Calculated properties

Within DFT-PBEsol, Ru<sub>2</sub>CoAl<sub>3</sub> (#139) is found to have an elastic constant C33 of 344.9 GPa, an elastic constant C44 of 134.9 GPa and a Poisson's ratio (Hill average) of 0.262.
V5MoFe2 (I4/mmm) was studied in hybrid DFT (HSE06), where its elastic constant C33 equals 480.1 GPa, its elastic constant C44 equals 86.00 GPa and its Poisson's ratio (Hill average) equals 0.293.
V<sub>3</sub>Mo<sub>3</sub>Sb<sub>2</sub> (#155) was studied in DFT-PBEsol, where its elastic constant C33 equals 349.1 GPa, its elastic constant C44 equals 118.9 GPa, its Poisson's ratio (Hill average) equals 0.284, its longitudinal speed of sound in a polycrystal equals 6.263 km/s, its transverse speed of sound in a polycrystal equals 3.442 km/s and its elastic Debye temperature equals 460.4 K.
Within DFT-PBEsol, MoCo<sub>3</sub>Al<sub>2</sub> (#123) is found to have an elastic constant C33 of 332.1 GPa, an elastic constant C44 of 171.9 GPa, a Poisson's ratio (Hill average) of 0.246, a longitudinal speed of sound in a polycrystal of 7.215 km/s, a transverse speed of sound in a polycrystal of 4.188 km/s and an elastic Debye temperature of 610.6 K.
Within DFT-PBEsol, Cu2HgSiS4 (I-42m) is found to have an elastic constant C33 of 104.9 GPa, an elastic constant C44 of 39.40 GPa, a highest zone-centre vibration of the computed cell of 500.0 cm⁻¹, a Poisson's ratio (Hill average) of 0.340, a longitudinal speed of sound in a polycrystal of 4.837 km/s and a transverse speed of sound in a polycrystal of 2.379 km/s.
Cs<sub>2</sub>TaCl<sub>6</sub> (#164) was studied in DFT-PBEsol, where its elastic constant C33 equals 20.46 GPa, its elastic constant C44 equals 4.36 GPa, its Poisson's ratio (Hill average) equals 0.281, its longitudinal speed of sound in a polycrystal equals 2.363 km/s, its transverse speed of sound in a polycrystal equals 1.305 km/s and its elastic Debye temperature equals 140.8 K.
ordered ScAs<sub>0.5</sub>Sb<sub>0.5</sub> (#123) was studied in DFT-PBEsol, where its elastic constant C33 equals 188.3 GPa, its elastic constant C44 equals 31.14 GPa, its Poisson's ratio (Hill average) equals 0.259, its longitudinal speed of sound in a polycrystal equals 5.154 km/s, its transverse speed of sound in a polycrystal equals 2.938 km/s and its elastic Debye temperature equals 345.9 K.
Within DFT-PBEsol, TaNbVN<sub>3</sub> (#156) is found to have an elastic constant C33 of 851.2 GPa, an elastic constant C44 of 241.7 GPa and a Poisson's ratio (Hill average) of 0.217.